Simulation summary

formula  space group  system  functional  result
K2Li4SbAs  No. 25  -  DFT-LDA  harmonic mean of the directional hole effective masses 0.352 m_e; arithmetic mean of the Voigt and Reuss shear moduli 14.89 GPa; E_VRH 36.46 GPa; highest Γ-point phonon frequency of the simulation cell 451.0 cm^-1; mixing energy relative to KLi2As and KLi2Sb in the Pmmn structure 7.136 meV per atom; Poisson's ratio (Hill) 0.224
ordered Hf0.5Ti0.5Ni  No. 11  (010) surface, t_film = 9.9 Å  DFT-LDA  DOS near EF (about ±0.2 eV) 0.932 states/eV per atom